* orthorhombic potassium barium iridium oxide K₂BaIrO₅ (Immm), +1% (001) biaxial strain: r2SCAN density of states within about 0.2 eV of the Fermi level 0.715 states/eV per atom, energy relative to the unstrained cell 1.888 meV/atom, mean in-plane stress, positive in tension 2.108 GPa
* PtCo3Al4 (P4/mmm), +1.5% uniaxial strain along [110]: HSE06 density of states within about 0.2 eV of the Fermi level 0.135 states/eV per atom
* tetragonal Ir-Co-Al compound Ir₂CoAl₄ (P4/mmm), constrained to the Cu₂CoAl₄ lattice: r2SCAN density of states within about 0.2 eV of the Fermi level 0.321 states/eV per atom, spin polarisation near the Fermi level 38.94 %, shear modulus (Hill average) 78.26 GPa, Young's modulus (Hill average) 210.1 GPa, elastic constant C11 356.0 GPa, elastic constant C12 107.5 GPa
* Mo2Ag3Co3 (Amm2), +3% uniaxial strain along [010], other dimensions held: r2SCAN density of states within about 0.2 eV of the Fermi level 0.604 states/eV per atom, spin polarisation near the Fermi level 26.65 %, largest spin moment on one atom 1.643 μB
* Ir3PdCu2 (P4mm): r2SCAN density of states within about 0.2 eV of the Fermi level 1.010 states/eV per atom
* Cu7Cd (Fm-3m), at 20 GPa: OFR2 density of states within about 0.2 eV of the Fermi level 0.291 states/eV per atom
* HfPdNiAl (P-6m2): PBEsol density of states within about 0.2 eV of the Fermi level 0.599 states/eV per atom
* monoclinic scandium zirconium cobalt silicide ScZrCoSi₂ (C2/m): HSE06 density of states within about 0.2 eV of the Fermi level 0.269 states/eV per atom
* HfTi3Si2 (Fmm2): r2SCAN density of states within about 0.2 eV of the Fermi level 0.428 states/eV per atom
* cubic Sc-Al compound ScAl₂ (Fd3̄m), constrained to the TmAl₂ lattice: rSCAN (remark: doubtful) density of states within about 0.2 eV of the Fermi level 0.605 states/eV per atom
* monoclinic zirconium tantalum platinum germanide ZrTa₃Pt₂Ge₄ (Cm), [001] axis strained uniaxially by -1%: HSE12+SOC density of states within about 0.2 eV of the Fermi level 0.270 states/eV per atom
* monoclinic Mo-Ir-Co compound Mo₂Ir₃Co₃ (Pm): MS2 density of states within about 0.2 eV of the Fermi level 0.465 states/eV per atom, spin polarisation near the Fermi level 27.71 %, largest spin moment on one atom 1.408 μB
* tetragonal magnesium copper zinc oxide MgCuZn₂O₄ (I4̄2m), constrained to the MgCdZn₂O₄ lattice: TM density of states within about 0.2 eV of the Fermi level 0.584 states/eV per atom, spin polarisation near the Fermi level -99.06 %, largest spin moment on one atom 0.591 μB
* orthorhombic Co-Ni-Ag compound CoNi₄Ag₃ (Cmm2), constrained to the CoNi₄Cu₃ lattice: r2SCAN density of states within about 0.2 eV of the Fermi level 0.908 states/eV per atom, spin polarisation near the Fermi level -69.25 %, largest spin moment on one atom 1.857 μB
* LuYAsSb (R3m), on the lattice of LaYAsSb: PBEsol density of states within about 0.2 eV of the Fermi level 0.147 states/eV per atom, shear modulus (Hill average) 35.63 GPa, Young's modulus (Hill average) 84.38 GPa, elastic constant C11 87.71 GPa, elastic constant C12 19.29 GPa, elastic constant C13 24.75 GPa
* MgZrPd2 (P63/mmc): HSE03 density of states within about 0.2 eV of the Fermi level 0.539 states/eV per atom, energy relative to the Fm-3m structure 43.11 meV/atom